Bi1 P2 Sc3 [P6<sub>3</sub>/mmc] | HSE06 | N(E) within ~0.4 eV of E<sub>F</sub> 0.297 states/eV per atom
Nb1 Pt5 V4 [P4/mmm], Fe atom occupying a Pt lattice site (site 3 of 3), 10% Fe | PBEsol | N(E) within ~0.4 eV of E<sub>F</sub> 0.856 states/eV per atom
Ag1 Cu4 Gd1 [F-43m], neutral Ag on the Cu site, 24-atom cell | HSE06 | N(E) within ~0.4 eV of E<sub>F</sub> 0.364 states/eV per atom | spin polarization around the Fermi energy -12.60 % | total magnetization of the cell 29.85 μB | highest spin magnetic moment among all atomic sites 7.140 μB
Mn4 P2 U1 [P4<sub>2</sub>/mnm] | r2SCAN | N(E) within ~0.4 eV of E<sub>F</sub> 1.297 states/eV per atom